First-principles data

hexagonal Co2Ge2Ni [P-6m2, hexagonal], (11-20) surface, 3.9 Å thick by DFT (r2SCAN) (remark: not the ground state) -> electronic density of states near the Fermi level (within about 0.2 eV) 0.481 states/eV per atom, largest local spin magnetic moment μ_spin 1.690 μ_B
Pt3Ti, (100) surface slab, thickness ≈ 8 Å, Ir substituted for the outermost Pt by v2-sregTM -> electronic density of states near the Fermi level (within about 0.2 eV) 0.878 states/eV per atom
TiIn2 [Cmmm], (100) surface, 6.3 Å film by hybrid DFT (HSE06) -> electronic density of states near the Fermi level (within about 0.2 eV) 0.562 states/eV per atom
tetragonal Au5GeZn4 [P4/mmm, tetragonal] by optPBE-vdW -> electronic density of states near the Fermi level (within about 0.2 eV) 0.236 states/eV per atom
MnAlTe4 [P2/m], sheet, 1 layer by rev-vdW-DF2 (remark: doubtful) -> electronic density of states near the Fermi level (within about 0.2 eV) 0.415 states/eV per atom
orthorhombic Au4Pd3Y [Immm, orthorhombic] by r²SCAN+SOC -> electronic density of states near the Fermi level (within about 0.2 eV) 0.370 states/eV per atom
tetragonal Ir5MgMo4 [P4/mmm, tetragonal], (110) surface, 7.8 Å thick by r²SCAN+rVV10 (remark: doubtful) -> electronic density of states near the Fermi level (within about 0.2 eV) 0.838 states/eV per atom
hexagonal AlCuZr [P-62m, hexagonal], (10-10) surface, 17.0 Å thick by HSEsol -> electronic density of states near the Fermi level (within about 0.2 eV) 0.516 states/eV per atom
orthorhombic CaLa2Zn [Immm, orthorhombic], (001) surface, 12.3 Å thick by DFT (LDA) -> electronic density of states near the Fermi level (within about 0.2 eV) 1.408 states/eV per atom
orthorhombic C5Ta4Ti [Immm, orthorhombic], (010) surface, 4.4 Å thick by DFT-PBEsol (remark: doubtful) -> electronic density of states near the Fermi level (within about 0.2 eV) 0.449 states/eV per atom
tetragonal Ir3Sc2Y [P4/mmm, tetragonal], (110) surface, 6.8 Å thick by DFT-PBEsol (remark: doubtful) -> electronic density of states near the Fermi level (within about 0.2 eV) 0.632 states/eV per atom
Mn2Al [I4/mmm] by DFT (r2SCAN) -> electronic density of states near the Fermi level (within about 0.2 eV) 0.915 states/eV per atom, mean Fermi speed 2.252 10⁵ m/s
rhombohedral Ni3Pd2 [R-3m, rhombohedral], (10-11) surface, 9.0 Å thick by r²SCAN+rVV10 -> electronic density of states near the Fermi level (within about 0.2 eV) 0.958 states/eV per atom, spin polarization ratio near the Fermi energy -61.12 %, largest local spin magnetic moment μ_spin 0.955 μ_B
hexagonal AgAl3Ge2La3 [P-62m, hexagonal], (10-10) surface, 12.6 Å thick by HSE03 -> electronic density of states near the Fermi level (within about 0.2 eV) 0.382 states/eV per atom
trigonal HfN4TiZr2 [P3m1, trigonal] by MS1 -> electronic density of states near the Fermi level (within about 0.2 eV) 0.282 states/eV per atom
La2PtPd2 [Immm], (001) surface, 12.1 Å film by r²SCAN+rVV10 -> electronic density of states near the Fermi level (within about 0.2 eV) 0.674 states/eV per atom